Computed values

| Formula | Space group | System | Functional | Density of electronic states g(E) within roughly 0.2 eV on either side of the Fermi level [states/eV per atom] |
|---|---|---|---|---|
| Na2BaNBr | P4/mmm | +3% biaxial strain in the (110) plane | SCAN | 0.229 |
| HfSTe | - | 2D slab | DFT-PBE | 0.142 |